hcp magnesium metal, r2SCAN-optimized geometry | HSE06 + Boltzmann transport with a constant relaxation time (remark: the same calculation in r2SCAN missed its lab check on Hall coefficients for a constant mean free path; a component's sign depends on the scattering that is assumed) | ordinary low-field Hall coefficient RH for B ∥ a at 295 K (negative for electrons) -0.150 ×10⁻¹⁰ m³/C | normal Hall coefficient at 295 K in a weak magnetic field parallel to c (negative for n-type conduction) -0.877 ×10⁻¹⁰ m³/C | directional mean of the ordinary Hall coefficient for ωcτ ≪ 1 at 295 K (RH < 0 for electrons) -0.392 ×10⁻¹⁰ m³/C
α2-Au₃Zn, structure relaxed with r2SCAN, axes chosen so that a > b > c | PBEsol + Boltzmann transport with a constant mean free path (remark: the same calculation in r2SCAN missed its lab check) | ordinary low-field Hall coefficient RH for B ∥ a at 295 K (negative for electrons) 1.58 ×10⁻¹⁰ m³/C | weak-field ordinary Hall coefficient at 295 K with the magnetic field along the b axis 5.03 ×10⁻¹⁰ m³/C | normal Hall coefficient at 295 K in a weak magnetic field parallel to c (negative for n-type conduction) 7.11 ×10⁻¹⁰ m³/C | directional mean of the ordinary Hall coefficient for ωcτ ≪ 1 at 295 K (RH < 0 for electrons) 4.57 ×10⁻¹⁰ m³/C
HfNi₂Si₂ (hafnium nickel silicide) [I4/mmm], r2SCAN-optimized geometry | r2SCAN + SOC + Boltzmann transport with a constant mean free path (remark: the same calculation in r2SCAN missed its lab check) | ordinary low-field Hall coefficient RH for B ∥ a at 295 K (negative for electrons) 1.02 ×10⁻¹⁰ m³/C | normal Hall coefficient at 295 K in a weak magnetic field parallel to c (negative for n-type conduction) 0.186 ×10⁻¹⁰ m³/C | directional mean of the ordinary Hall coefficient for ωcτ ≪ 1 at 295 K (RH < 0 for electrons) 0.743 ×10⁻¹⁰ m³/C
epsilon-HfH2 [I4/mmm], r2SCAN structure | r2SCAN + SOC + Boltzmann transport with a constant relaxation time (remark: the same calculation in r2SCAN missed its lab check on Hall coefficients for a constant mean free path) | ordinary low-field Hall coefficient RH for B ∥ a at 295 K (negative for electrons) -7.53 ×10⁻¹⁰ m³/C | normal Hall coefficient at 295 K in a weak magnetic field parallel to c (negative for n-type conduction) -16.9 ×10⁻¹⁰ m³/C | directional mean of the ordinary Hall coefficient for ωcτ ≪ 1 at 295 K (RH < 0 for electrons) -10.6 ×10⁻¹⁰ m³/C
CsCl-type YCd, r2SCAN-optimized geometry | PBEsol + Boltzmann transport with a constant relaxation time (remark: the same calculation in r2SCAN missed its lab check on Hall coefficients for a constant mean free path) | low-field Hall coefficient R0 at T = 295 K 2.36 ×10⁻¹⁰ m³/C
Pd₅Cu₅B₂ (palladium copper boride) [F4̄3m], r2SCAN-optimized geometry | HSE06 + Boltzmann transport with a constant relaxation time (remark: the same calculation in r2SCAN missed its lab check on Hall coefficients for a constant mean free path; may not be converged) | low-field Hall coefficient R0 at T = 295 K -6.46 ×10⁻¹⁰ m³/C
MnP-type platinum monogermanide, relaxed using the r2SCAN functional, b the shortest axis and c the longest | LAK + Boltzmann transport with a constant relaxation time (remark: the same calculation in r2SCAN missed its lab check on Hall coefficients for a constant mean free path; the mean Hall coefficient's sign depends on the scattering that is assumed) | ordinary low-field Hall coefficient RH for B ∥ a at 295 K (negative for electrons) 1.42 ×10⁻¹⁰ m³/C | weak-field ordinary Hall coefficient at 295 K with the magnetic field along the b axis -3.15 ×10⁻¹⁰ m³/C | normal Hall coefficient at 295 K in a weak magnetic field parallel to c (negative for n-type conduction) 3.11 ×10⁻¹⁰ m³/C | directional mean of the ordinary Hall coefficient for ωcτ ≪ 1 at 295 K (RH < 0 for electrons) 0.458 ×10⁻¹⁰ m³/C
ZrAl3-type MgPd₃, r2SCAN-optimized geometry | PBEsol + Boltzmann transport with a constant mean free path (remark: the same calculation in r2SCAN missed its lab check; the mean Hall coefficient's sign depends on the scattering that is assumed) | ordinary low-field Hall coefficient RH for B ∥ a at 295 K (negative for electrons) 1.80 ×10⁻¹⁰ m³/C | normal Hall coefficient at 295 K in a weak magnetic field parallel to c (negative for n-type conduction) -0.718 ×10⁻¹⁰ m³/C | directional mean of the ordinary Hall coefficient for ωcτ ≪ 1 at 295 K (RH < 0 for electrons) 0.958 ×10⁻¹⁰ m³/C